With LDA (VWN), we obtain for HfSnS4 [P3m1] a conduction-band effective mass of 0.55 m_e.
Calculations on NaLiAg2Se2 [P4mm, #99] with PBEsol yield a lowest optical phonon frequency at Γ (imaginary shown as negative) of 42.36 1/cm.
With LDA, we obtain for NbRe [Cmmm, #65] a DOS near EF (about ±0.2 eV) of 0.596 states/eV per atom and an average Fermi velocity of 6.918 10⁵ m/s.
With SevenNet-l3i5 (machine-learned potential), we obtain for ScGaAlN3 [I4mm] a mean atomic volume of 10.0 Å³/atom.
Calculations on LaYAl2O6 [R32, #155] (-1.6% isotropic strain within the (0001) plane) with PBE yield a length of lattice vector a of 5.277 Å, a unit cell dimension c of 13.10 Å, a crystal density of 5.956 g/cm³, an average nearest-neighbour interatomic distance of 1.984 Å, a shortest bond length from Al to its first coordination sphere of 1.889 Å and a maximum distance from Al to its first-shell neighbors of 1.911 Å.
Calculations on HScO2 [Pa-3, #205] (in the HInO2 lattice) with PBEsol yield an average nearest-neighbour interatomic distance of 1.469 Å and an average distance from the Sc site to its 6 nearest neighbors of 2.196 Å.
Calculations on GaAlPAs [Pmm2, #25] with GW (G0W0@PBE) yield a theoretical Eg^dir of 2.088 eV.
With PBE, we obtain for AgBiGe2P4 [I-4, #82] (+1% isotropic strain within the (001) plane) an out-of-plane strain normal to (001) of -1.695 %.
With PBEsol, we obtain for TaSTe [F-43m, #216] (in the ReSTe lattice) an average nearest-neighbour interatomic distance of 2.535 Å and an average distance from the Ta site to its 3 nearest neighbors of 2.404 Å.
With PBE, we obtain for LiNaClBr [R3m, #160] (+1.5% isotropic strain within the (0001) plane) a lowest optical phonon frequency at Γ (imaginary shown as negative) of 71.63 1/cm and an average ε∞ of 2.873.
With PET-OMAD-S+D3(BJ) (machine-learned potential), we obtain for In4TeSeS2 [P3m1] a mean atomic volume of 27.3 Å³/atom.
Calculations on hexagonal CdTe with LAK yield a K0 of 37 GPa. When CdTe (F-43m) is measured, the bulk modulus is 42.1 GPa.